DFT results

formula, symmetry, functional, theoretical electronic band gap [eV]
monoclinic PRh2Sr8, C2/m, r2SCAN, 0.00
tetragonal NiSe4Y5, I4/m, HSE06, 0.00
hexagonal Li2NbSe4Ta, P-6m2, HSE06, 0.98
triclinic Ni3Pt2, P-1, r2SCAN, 0.00